DFT results

hexagonal Mg2RhSi (P63/mmc, No. 194), neutral missing silicon atom (VSi), 32-atom cell, μ_i = μ_i(pure element)
functional: PET-MAD-S 1.6 (machine-learned potential)
formation energy: 1.95 eV

monoclinic W2Mo2S2Te5Se (Cm, No. 8)
functional: HSE06+D3(BJ)
computed band gap: 1.23 eV